First-principles data

1. lithium nickel molybdenum oxide Li$_4$NiMoO$_6$ [#5]: PBE energy of formation -1.85 eV per atom
2. Ca5Au3 [I4/mcm]: r2SCAN energy of formation -0.71 eV per atom
3. mercury platinum iodide HgPt$_2$I$_6$ [#15]: r2SCAN+rVV10 energy of formation -0.18 eV per atom
4. Ti2NbAs3 [P63/mmc]: r2SCAN energy of formation -0.91 eV per atom
5. erbium silicide ErSi [#63]: PBE energy of formation -0.82 eV per atom
6. protactinium silicide PaSi$_2$ [#141], no spin: r2SCAN energy of formation -0.52 eV per atom
7. Hf(SeO$_3$)$_2$ [#14]: r2SCAN energy of formation -1.81 eV per atom
8. potassium magnesium arsenide KMgAs [#129]: PBE energy of formation -0.69 eV per atom
9. barium phosphide Ba$_3$P$_{14}$ [#147]: r2SCAN+rVV10 energy of formation -0.54 eV per atom
10. strontium samarium zirconium fluoride Sr$_3$SmZr$_4$F$_{25}$ [#8]: PBE0 energy of formation -4.05 eV per atom
11. K$_2$LaS$_4$Cl [#122]: r2SCAN energy of formation -1.62 eV per atom
12. lead zinc fluoride Pb$_2$ZnF$_6$ [#164]: HSE06 energy of formation -2.35 eV per atom
13. intermetallic Ca$_2$Au$_2$In [#127]: r2SCAN energy of formation -0.77 eV per atom
14. intermetallic Hf$_4$Pt$_5$Sn$_6$ [#82]: PBE energy of formation -0.81 eV per atom
15. perovskite CaHfO$_3$: PBE energy of formation -3.34 eV per atom [measured: formation enthalpy -433 kcal/mol (298 K)]
16. potassium cobalt oxide K$_2$CoO$_3$ [#8]: r2SCAN+rVV10 energy of formation -1.48 eV per atom
17. cesium rubidium mercury fluoride CsRb$_3$Hg$_2$F$_4$ [#99]: r2SCAN energy of formation -2.24 eV per atom
18. NaTl2Bi [P4/mmm]: r2SCAN energy of formation -0.16 eV per atom
19. strontium lanthanum iron oxide SrLaFe$_2$O$_6$ [#8]: r2SCAN+U energy of formation -2.53 eV per atom
20. P$_2$H$_3$Br$_3$ [#2]: r2SCAN+D4 energy of formation -0.23 eV per atom
21. GaGeTe [#164]: r2SCAN+rVV10 energy of formation -0.28 eV per atom
22. YMoBO$_6$ [#4]: r2SCAN+rVV10 energy of formation -2.82 eV per atom
23. cesium lead bismuth fluoride CsPbBiF$_6$ [#63]: r2SCAN energy of formation -2.67 eV per atom
24. intermetallic Pd$_2$HgIn [#221]: r2SCAN energy of formation -0.40 eV per atom